Computed values

Within r2SCAN+rVV10, monoclinic YSbBr6 in C2 is found to have a convex hull distance ΔE_hull of 9 meV atom⁻¹, a cohesive energy of the solid of 3.39 eV per atom, a crystallographic density Dx of 4.20 g/cm3 and a formation energy E_f calculated with spin–orbit coupling (SOC) of -1.380 eV per atom.

Within DFT-r2SCAN, CaPdAs in I41md is found to have a G of 29.5 GPa, a modulus of elasticity in tension of 79.0 GPa, a Poisson's ratio of 0.34, a crystallographic density Dx of 5.74 g/cm3, a bulk modulus B of 78.7 GPa and a universal elastic anisotropy (AU) of 0.19.